DFT results

Crystal & Case & Functional & Remark & Result \\
\hline
heavily doped InAs (F-43m) with 3.12% substitution of In by Ca ([Ca] = 5.6×10²⁰ cm⁻³) & without spin-orbit coupling, r2SCAN+rVV10 cell size and shape kept as before doping, periodically spaced neutral dopants & TASK on r²SCAN geometries & not checked against measurements & ΔE$_{VBM}$ (doped minus undoped, host cores aligned) 0.019 eV; spectral weight retained by the valence band edge 97 %; VBM weight on Ca 1.5 %; shift of the conduction band minimum on doping, referenced to the host atomic cores 0.129 eV; unfolded spectral weight of the conduction band minimum 91 %; Ca character of the CBM 0.1 % \\
ZnSe (space group F-43m) doped with Na to 1.4×10²¹ cm⁻³ (6.25% substitution of Zn) & without spin-orbit coupling, periodic arrangement of neutral dopant atoms, undoped bulk r2SCAN cell dimensions & TASK on r²SCAN geometries & not checked against measurements & ΔE$_{VBM}$ (doped minus undoped, host cores aligned) 0.115 eV; spectral weight retained by the valence band edge 93 %; VBM weight on Na 0.1 %; shift of the conduction band minimum on doping, referenced to the host atomic cores 0.237 eV; unfolded spectral weight of the conduction band minimum 92 %; Na character of the CBM 0.1 % \\
BAs (F-43m) with Te on 1.56% of the As sites (5.7×10²⁰ cm⁻³) & periodic array of neutral dopants, at the undoped r2SCAN lattice, no spin-orbit coupling & LAK on r²SCAN geometries & not checked against measurements & ΔE$_{VBM}$ (doped minus undoped, host cores aligned) -0.027 eV; spectral weight retained by the valence band edge 100 %; VBM weight on Te 0.9 %; shift of the conduction band minimum on doping, referenced to the host atomic cores -0.063 eV; unfolded spectral weight of the conduction band minimum 99 %; Te character of the CBM 5.0 % \\
F-doped cubic SrTiO$_3$ (Pm-3m) with 4.17% of the O sites substituted (2.1×10²¹ cm⁻³) & without spin-orbit coupling, periodic arrangement of neutral dopant atoms, undoped bulk r2SCAN cell dimensions & HSE06 on r²SCAN geometries & not checked against measurements; forms that distort the whole host were lower & ΔE$_{VBM}$ (doped minus undoped, host cores aligned) -0.085 eV; spectral weight retained by the valence band edge 84 %; VBM weight on F 0.1 %; shift of the conduction band minimum on doping, referenced to the host atomic cores 0.072 eV; unfolded spectral weight of the conduction band minimum 95 %; F character of the CBM 0.0 % \\
HfS$_2$:Nb (space group P-3m1) with Nb substituting 11.1% of Hf, [Nb_Hf] = 1.7×10²¹ cm⁻³ & layered bulk crystal, periodic neutral dopants, pristine r2SCAN+rVV10 cell, no SOC & HSE06 on r²SCAN+rVV10 geometries & not checked against measurements; its carriers are neither clearly free nor bound & ΔE$_{VBM}$ (doped minus undoped, host cores aligned) -0.018 eV; spectral weight retained by the valence band edge 100 %; VBM weight on Nb 0.1 % \\
substitutionally Br-doped HfS$_2$ (P-3m1, 2.08% of S sites, 6.2×10²⁰ cm⁻³) & layered bulk crystal, periodic neutral dopants, pristine r2SCAN+rVV10 cell, no SOC & r²SCAN on r²SCAN+rVV10 geometries & not checked against measurements & ΔE$_{VBM}$ (doped minus undoped, host cores aligned) -0.054 eV; spectral weight retained by the valence band edge 98 %; VBM weight on Br 1.1 %; shift of the conduction band minimum on doping, referenced to the host atomic cores -0.027 eV; unfolded spectral weight of the conduction band minimum 90 %; Br character of the CBM 0.2 % \\
heavily doped AlSb (F-43m) with 3.12% substitution of Al by Cd ([Cd] = 5.4×10²⁰ cm⁻³) & without spin-orbit coupling, r2SCAN+rVV10 cell size and shape kept as before doping, periodically spaced neutral dopants & LAK on r²SCAN geometries & not checked against measurements & ΔE$_{VBM}$ (doped minus undoped, host cores aligned) 0.121 eV; spectral weight retained by the valence band edge 90 %; VBM weight on Cd 2.9 %; shift of the conduction band minimum on doping, referenced to the host atomic cores 0.046 eV; unfolded spectral weight of the conduction band minimum 98 %; Cd character of the CBM 0.8 % \\
InP (space group F-43m) doped with Ga to 1.2×10²¹ cm⁻³ (6.25% substitution of In) & without spin-orbit coupling, r2SCAN+rVV10 cell size and shape kept as before doping, periodically spaced neutral dopants & LAK on r²SCAN geometries & not checked against measurements & ΔE$_{VBM}$ (doped minus undoped, host cores aligned) -0.013 eV; spectral weight retained by the valence band edge 99 %; VBM weight on Ga 1.1 %; shift of the conduction band minimum on doping, referenced to the host atomic cores -0.061 eV; unfolded spectral weight of the conduction band minimum 99 %; Ga character of the CBM 3.7 % \\
heavily doped InGaZnO$_4$ (R3m) in which 1.4×10²¹ lutetium atoms per cm³ replace 11.1% of the zinc atoms & ordered uncharged dopants in a crystal with separate gallium and zinc layers, r2SCAN-optimized lattice of the undoped material, spin-orbit effects ignored & LAK on r²SCAN geometries & not checked against measurements & ΔE$_{VBM}$ (doped minus undoped, host cores aligned) -0.175 eV; spectral weight retained by the valence band edge 80 %; VBM weight on Lu 0.7 %; shift of the conduction band minimum on doping, referenced to the host atomic cores 0.005 eV; unfolded spectral weight of the conduction band minimum 99 %; Lu character of the CBM 1.5 % \\
Si-site P-doped Si$_3$Ge (P-4m2, P/(P+Si) = 1.04%, N_P = 3.8×10²⁰ cm⁻³) & ordered alloy, periodic neutral doping, site next to 4 Si atoms, host r2SCAN lattice (no dopant-induced strain), site symmetry -42m, without spin-orbit coupling & HSE06 on r²SCAN geometries & not checked against measurements; another form is close in energy, and other methods may prefer it & ΔE$_{VBM}$ (doped minus undoped, host cores aligned) -0.023 eV; spectral weight retained by the valence band edge 99 %; VBM weight on P 0.5 %; shift of the conduction band minimum on doping, referenced to the host atomic cores -0.035 eV; unfolded spectral weight of the conduction band minimum 100 %; P character of the CBM 0.6 % \\
Te-doped 2H-MoS$_2$ (P63/mmc, 6.25% of S sites substituted, 2.3×10²¹ cm⁻³) & layered bulk crystal, periodic neutral dopants, pristine r2SCAN+rVV10 cell, no SOC & TASK on r²SCAN+rVV10 geometries & not checked against measurements & ΔE$_{VBM}$ (doped minus undoped, host cores aligned) 0.071 eV; spectral weight retained by the valence band edge 95 %; VBM weight on Te 1.1 %; shift of the conduction band minimum on doping, referenced to the host atomic cores -0.059 eV; unfolded spectral weight of the conduction band minimum 95 %; Te character of the CBM 4.2 % \\
heavily doped CdTe (F-43m) with 6.25% substitution of Te by Cl ([Cl] = 9.0×10²⁰ cm⁻³) & without spin-orbit coupling, r2SCAN+rVV10 cell size and shape kept as before doping, periodically spaced neutral dopants & DFT-r2SCAN & not checked against measurements & ΔE$_{VBM}$ (doped minus undoped, host cores aligned) -0.120 eV; spectral weight retained by the valence band edge 90 %; VBM weight on Cl 0.7 %; shift of the conduction band minimum on doping, referenced to the host atomic cores -0.263 eV; unfolded spectral weight of the conduction band minimum 93 %; Cl character of the CBM 2.2 % \\
γ-InSe (R3m) with 6.25 % of the Se atoms substituted by P, i.e. 1.1×10²¹ P per cm³ & bulk layered crystal, periodic neutral dopants, site beside 3 In (lower half of its layer, along z), undoped r2SCAN+rVV10 lattice, site symmetry 3m, no SOC & r²SCAN on r²SCAN+rVV10 geometries & not checked against measurements; another form is close in energy, and other methods may prefer it & ΔE$_{VBM}$ (doped minus undoped, host cores aligned) 0.217 eV; spectral weight retained by the valence band edge 93 %; VBM weight on P 9.5 %; shift of the conduction band minimum on doping, referenced to the host atomic cores 0.099 eV; unfolded spectral weight of the conduction band minimum 96 %; P character of the CBM 1.5 % \\
substitutionally Br-doped w-CdSe (P6₃mc), Br_Se at 1.39% site fraction of the Se sublattice, 2.4×10²⁰ cm⁻³ & without spin-orbit coupling, r2SCAN+rVV10 cell size and shape kept as before doping, periodically spaced neutral dopants & TASK on r²SCAN geometries & not checked against measurements & ΔE$_{VBM}$ (doped minus undoped, host cores aligned) -0.021 eV; spectral weight retained by the valence band edge 98 %; VBM weight on Br 0.1 %; shift of the conduction band minimum on doping, referenced to the host atomic cores -0.038 eV; unfolded spectral weight of the conduction band minimum 100 %; Br character of the CBM 0.4 % \\